| compound | space group | theory | shear modulus [GPa] | Young's modulus [GPa] |
|---|---|---|---|---|
| orthorhombic Hf$_{5}$Sc$_{2}$N$_{8}$ | No. 71 | r2SCAN | 181 | 435 |